First-principles data

Mo(110) with one threefold-site O atom per two top-layer Mo atoms (2×1 periodicity), intact adsorbed OH, areal coverage of 0.89 per square nanometer / r2SCAN on r2SCAN+rVV10 geometries / work function with the adsorbate 4.80 eV